formula	symmetry	system	functional	remark	result	experiment
orthorhombic NbCo₆Al₅	Cmmm	(010)-oriented surface, 12.2 Å thick	vdW-DF2	-	density of states within about 0.2 eV of the Fermi level 0.594 states/eV per atom; spin polarisation near the Fermi level 0.51 %; largest spin moment on one atom 0.083 μB	-
monoclinic Mg₈LaZn₄	C2/m	Li_Mg (12-fold site), 1/16 substitution	PBEsol	-	substitution energy -0.08 eV	-
trigonal In₃Ga₅Se₈	P3m1	Sn_Ga (site 4 of 5), 1/15 substitution	LDA	doubtful	net spin moment of the cell 0.000 μB; largest spin moment on one atom 0.000 μB	-
MgAl2Se4	I-4	neutral Se vacancy, 56-atom cell, from the pure elements	SevenNet-l3i5 (machine-learned potential)	-	formation energy 3.61 eV	-
orthorhombic InGa₄N₅	Imm2	P_N (next to 2 Ga and 2 In), 1/15 substitution	DD-RSH-CAM	-	calculated widest gap near the Fermi level 1.786 eV; calculated gap between filled and empty levels 1.786 eV	In0.20Ga0.80N (alloy, P63mc): band gap 2.4 eV (film, 298 K, n-type, corrected for Fermi energy using interpolated electron mass, resonant Raman scattering)
orthorhombic InAlBP₃	Imm2	(010)-oriented surface, 3.7 Å thick	LDA	-	electron affinity 3.95 eV	-
rhombohedral MgMnIn₄Se₈	R3m	-	PET-OMat-S (machine-learned potential)	-	shear modulus (Hill average) 16.90 GPa; Young's modulus (Hill average) 45.53 GPa; elastic constant C11 83.71 GPa; elastic constant C12 38.73 GPa; elastic constant C13 30.77 GPa; elastic constant C33 80.14 GPa	-
triclinic Ge₂SbAsF₁₀	P1	-	LDA	doubtful: it includes the strain energy of another functional's geometry	formation energy -2.29 eV/atom	-
orthorhombic BaPbMgF₆	Cmcm	-	SevenNet-0 (machine-learned potential)	-	formation energy -3.24 eV/atom	-
β-MgMoO4	C2/m	Si substituting for O (site 2 of 5), 1 in 32	HSE06	doubtful: two programs disagree under PBEsol	largest spin moment on one atom 0.431 μB	-
V4SnC2Se	P-6m2	(11-20) surface, 6.2 Å film	r²SCAN	-	mean distance to the nearest neighbour 2.146 Å; distance between the film's outermost nuclei 5.981 Å; shortest distance between two atoms 1.942 Å	-
monoclinic Cd₆MgZnS₈	Pm	-	BLYP	-	hole mass (harmonic mean over directions) 0.390 m_e	-